Calculated properties

Formula  Space group  System  Theory  Remark  Result
bare wurtzite ZnO(10-10)  -  ligand transfer O* + POCl3 → O-POCl2* + Cl*, which hands Cl to a top Zn atom (originally bonded to 3 O), 1.34 nm² cell  ωB97M-V//r2SCAN+rVV10  not checked against measurements  reaction barrier with respect to the adsorbed reactant 0.19 eV; apparent activation barrier relative to the separated reactants -0.93 eV; reverse activation energy 2.79 eV
B-Ta2O5  -  Pd-for-Ta substitution (PdTa)  r2SCAN with HSE06 band edges  less sure for a partly filled d or f shell; the host's gap is unsure  (-3/-2) charge transition level above the VBM 2.99 eV; (-3/-2) charge transition level below the CBM 1.75 eV
RP-structured Sr4Ti3O10  -  (001) film clamped to the lattice of LaNiO3, space group Cmce, the ideal Ruddlesden-Popper cell's axes a ≤ b, single domain at 0 K and fixed strain  LDA  the same calculation in r2SCAN+rVV10 missed its lab check; the Ruddlesden-Popper cell can't hold tilts that may lower it  out-of-plane dielectric constant between fields of ±1 MV/cm 47.8; electric-field-induced polarisation normal to the film plane at 1 MV/cm 4.15 μC/cm²; energy-storage density W at 1 MV/cm normal to the film 2.06 J/cm³
O vacancy adjacent to the Si(001)/SiO2 interface in model 3  -  layer: amorphous SiO2, distance from interface 1: 0.4 Å, bonded atoms: 2 Si  r2SCAN  one site in one model; a metastable level in HSE06; the same calculation in HSE06 missed its lab check  thermodynamic transition level ε(+2/+1) relative to the Si valence band maximum 0.01 eV
H interstitial in amorphous In-Ga-Zn-O (In:Ga:Zn = 5:1:6)  -  averaged across sites  HSE06 + transition-state theory with r2SCAN prefactors  a learned potential made the glass; not checked against measurements; leaves out hops that are too fast for the theory, which lowers the mean  log10 of the intersite proton jump rate in Hz at 400 °C, lowest-barrier hop between O sites, charge state +1 8.9
amorphous In-Ga-Zn oxide (In:Ga:Zn = 1:2:1)  -  O vacancy with one H 3.7 Å away (charge 0; as H on metal; the missing O was bonded to 1 In and 2 Ga; the metals nearest to the vacant site are In at 1.7 Å, Ga at 1.8 Å, In at 2.7 Å, Ga at 2.8 Å and Ga at 3.2 Å)  r2SCAN  not checked against measurements; a learned potential made the glass; it may ionize in a larger cell; this form is never the stable one in HSE06  In, Ga and H hyperfine-induced ESR width (SD of the full spectrum about its centre) 226.6 mT; standard deviation σ of the entire In, Ga and H hyperfine pattern in ESR after removing the nucleus with the largest contribution 45.0 mT; spin participation ratio (as a fraction of a cell of about 170 atoms) 0.061
(B, Y)-codoped w-AlN with B on 8.33% and Y on 8.33% of cation sites  -  fully relaxed, one Al40B4Y4N48 SQS, lowest unconstrained polarization switching pathway found for 48 f.u.  r2SCAN  not checked against measurements  ferroelectric switching barrier 69.5 meV per formula unit
alpha-quartz GeO2  -  complex of an O vacancy and H at an interstitial site (V_O–H_i), charge -1, C2 symmetry, local vibrational mode: the highest of 4, mainly a stretch of O-H  PBEsol at r2SCAN's lattice  the structure may be metastable in r2SCAN  harmonic wavenumber 3518 cm-1
thermal ALD of CuAl2 on Al-terminated θ-CuAl2(001) from [CuI]3, then Al(CH3CH(CH2)CH3)3  -  doses: 10 Pa for 2 s then 100 Pa for 10 s, with 5 s purges  a mean-field microkinetic model on r2SCAN+rVV10//rev-vdW-DF2 (worse than guessing on published processes)  this model missed its lab check; growth may be false or begin too cold, as the functionals may put it too far downhill; growth from the precursor alone may be false; saturation is unsure, as dense layers rebuild the surface; unlimited, CVD-like growth from an endless supply of gas, off the film's composition; the amount may depend on the film's assumed reach; the co-reactant alone keeps depositing its own metal  net GPC (Al, 100 °C) 580 atoms/nm²; net GPC (Cu, 100 °C) 35 atoms/nm²
a-SiO2 functionalized with OH at 4.1 groups/nm²  -  C atom (in a molecule with no bond to the surface; bonded to 3 H and Si; one of 3 alike) of intact adsorbed SiMe3(OH), adsorbed at an areal density of 0.69/nm²  HSE06 ΔSCF on r2SCAN+rVV10 geometries  not checked against measurements; one small patch, and a learned potential made the glass; the surface is metastable, as it has a lower form  core-level C 1s binding-energy shift (relative to C bonded to 3 H and Si in gaseous SiMe3(OH)) -0.44 eV
amorphous oxide of In and Zn in the atomic ratio 1:1  -  O atom (bonded to 2 In and 2 Zn at 1.98 to 2.27 Å), defect-free quenched configuration #5  LAK on r2SCAN geometries  such values missed their lab check; a learned potential made the glass  NQCC C_Q for ¹⁷O -1.82 MHz
Au atom inserted into amorphous InGaZnO4  -  q = +1, mean over supercells  r2SCAN  not checked against measurements; a learned potential made the glass  diffusion barrier for 10 Å of travel starting at the global-minimum site 2.52 eV
amorphous oxide of Ga and Zn in the atomic ratio 1:2  -  10 O atoms (those within 4 Å of the defect) at interstitial H (charge -1; as H on metal; nearest metals Ga at 1.5 Å, Ga at 2.6 Å, Zn at 2.9 Å, Zn at 3.0 Å and Ga at 3.1 Å)  r2SCAN  not checked against measurements; a learned potential made the glass; usually not the lowest form at this charge; includes a lasting rearrangement of the glass; without the cell's charged background, about 0.2 eV higher per unit of positive charge  average initial-state O 1s BE shift vs. the same atoms in the defect-free cell -0.29 eV
ordered Mg0.125Zn0.875Se  F-43m  Al-for-Mg substitution (AlMg), ordered phase of the alloy, optimal growth conditions for incorporation, chemical potentials of -0.07 eV (Al) and -1.24 eV (Mg) relative to their elemental references  r2SCAN with HSE06 band edges + a hydrogenic model with r2SCAN's band mass  not checked against measurements  energy of formation for net charge 0 with the electron chemical potential at the VBM 0.65 eV
H_i near the a-Al2O3/a-Si3N4 interface  -  depth of 3.8 Å in amorphous Si3N4 from interface 2, 1 N neighbor(s) in charge state +1, 1 Si neighbor(s) in charge state -1, EF = E_VBM of a-Si3N4, referenced to molecular H2  r2SCAN  one site in one model; not checked against measurements  formation energy of the +1 charge state -1.43 eV
Si  Fd-3m  Li interstitial at the Lomer dislocation, Burgers vector 1/2⟨110⟩, line along ⟨110⟩, glide plane (001), core structure: 5/7 ring, one defect per 15.4 Å of line  r2SCAN  this method missed its lab check; the crystal between the cell's cores is strongly sheared  defect–dislocation binding energy for q = +1, positive for attraction 0.41 eV
monoclinic HfO2  -  complex of a Mg-for-Hf substitution and Cu at an interstitial site (Mg_Hf–Cu_i), charge +2, spin 1/2, about C1 symmetry, nucleus: O with 3 Hf at 2.03 to 2.19 Å, 2.72 Å from the atom with the most spin  DD-PBE0 on HSE06 geometries  -  ¹⁷O A_iso -8.65 MHz; ¹⁷O anisotropic HFCC A_aniso (A∥ = A_iso + 2A_aniso) -9.28 MHz; CQ(¹⁷O) -0.86 MHz; atomic spin population (Voronoi partitioning) 0.052 electrons
aqueous [In(C2H4NO2)3]  -  distorted octahedral, singlet, ligand bound by 3 amine N and 3 carboxyl O; ligand, in any protonation state: glycinate  ωB97M-V/SMD//B3LYP-D4 with no outer waters  -  lowest In–O(carboxyl) Wiberg bond index 0.35; largest Wiberg bond index between In and a carboxyl O of the ligand 0.36; lowest indium–amine N Wiberg bond order 0.34; WBI_max(In–N_amine), ligand 0.35
low-density non-crystalline InGaZnO4 (mass density 5.24 g/cm³)  -  15 O atoms (those within 4 Å of the defect) at an O vacancy with one H 2.4 Å away (charge -1; as H on metal; the missing O was bonded to 1 Ga and 2 Zn; the metals nearest to the vacant site are Zn at 1.5 Å, Ga at 1.6 Å, Zn at 1.6 Å, Zn at 3.5 Å and Ga at 3.6 Å)  r2SCAN  not checked against measurements; a learned potential made the glass; metals trap two of the electrons, and in HSE06 such forms are almost never as stable as charge +1; without the cell's charged background, about 0.2 eV higher per unit of positive charge  average initial-state O 1s BE shift vs. the same atoms in the defect-free cell -0.12 eV
Zn4SeS3  P-43m  C on S's site, an ordered alloy  DD-RSH-CAM  -  (-2/-1) charge transition level above the VBM 2.39 eV; (-2/-1) charge transition level below the CBM 1.32 eV
C54 TiSi2 with C substituted on Si sites at the (113) twin boundary  -  one impurity atom per 0.72 nm², a being the shortest cell edge and c the longest  r2SCAN  not checked against measurements; may depend strongly on the coverage; the fracture surfaces are metastable  free-surface segregation energy from its most stable form, off the lattice sites beside an empty Si site, in bulk TiSi2 (negative if bound) (solute left where the cleavage finds it) -1.88 eV
Ge-substituted α-Ga2O3 (R-3c) ([Ge] = 1.3×10²¹ cm⁻³, 3.12% of Ga sites)  -  periodic charge-neutral doping, pristine r2SCAN lattice constants, SOC not included  r2SCAN  not checked against measurements  EF − E_CBM of the pure host at equal electron concentration with a homogeneous compensating background charge 1.284 eV
Zn adatom on a freestanding 2H-WS2 monolayer  -  -  dielectric-dependent range-separated hybrid r2SCAN  -  q at EF = E_VBM + Eg/2 0.00 e; upper limit of the stable charge-state range 1 e; lower limit of the stable charge-state range 0.00 e
H2O* → OH* + H* on Ir(111) precovered with 7.8 Cl/nm²  -  lateral cell area: 1.03 nm²  rev-vdW-DF2  not checked against measurements; the layer rearranges into a higher form than its reference, and a lower one may exist; the search may have missed a lower arrangement of the layer  reaction energy for separately adsorbed reactants and products 1.16 eV